Formula & Symmetry & System & Functional & Remark & Surface energy per unit area [J m-2] \\
\hline
RuMoWV(110) surface & F-43m, cubic & t_film = 10.8 Å & SevenNet-l3i5 (machine-learned potential) & - & 2.29 \\
strontium tellurate (SrTeO4) & P2/c, monoclinic & (010) slab, t_film = 12.1 Å & r²SCAN & - & 0.48 \\
Ga3Mg(111) surface & Pm-3m, cubic & t_film = 4.8 Å & BEEF-vdW & doubtful: it includes the strain energy of another functional's geometry & 0.45 \\
CsSnSb & P63mc & (11-20) surface, 6.7 Å film & HSE06 & - & 0.22 \\
LaScTiIr2 & I-4m2 & (100) surface, 6.4 Å film & r2SCAN+D3(BJ)-ATM & - & 1.69 \\
Ga2RuMg(010) surface & P21/c, monoclinic & t_film = 7.4 Å & PET-OMat-S (machine-learned potential) & - & 1.38 \\
AlCu4Ag2(11-20) surface & R3m, rhombohedral & t_film = 5.5 Å & PBEsol & - & 1.36 \\
monoclinic lutetium oxide(100) surface & C2/m, monoclinic & t_film = 17.9 Å & CHGNet 0.3.0 (machine-learned potential) & - & 1.04 \\
GaZr2(10-10) surface & P63/mmc, hexagonal & t_film = 16.7 Å & r2SCAN-L & doubtful: it includes the strain energy of another functional's geometry & 1.89 \\
NiMnYGe2(100) surface & I-4m2, tetragonal & t_film = 6.0 Å & r²SCAN & - & 1.63 \\
PtTa(110) surface & P4/mmm, tetragonal & t_film = 9.9 Å & r2SCAN+SOC & - & 2.74 \\
ScNbO4 & C2/c & (010) surface, 10.5 Å film & MACE-MPA-0 (machine-learned potential) & doubtful: the cells may differ in a second way, such as a distortion that only some of them made, so their differences needn't come from the stated change & 0.79 \\
WV2Si2(100) surface & P4/mbm, tetragonal & t_film = 9.7 Å & LDA & doubtful: it includes the strain energy of another functional's geometry & 2.83 \\
HfSc2B6(10-10) surface & P6/mmm, hexagonal & t_film = 18.8 Å & WC & doubtful: it includes the strain energy of another functional's geometry & 3.40 \\
Ga5Co4Mn(110) surface & P4/mmm, tetragonal & t_film = 4.0 Å & PBEsol & - & 1.84 \\
Au5MgSr(100) surface & I-4m2, tetragonal & t_film = 14.3 Å & PET-OMAD-S (machine-learned potential) & - & 1.01 \\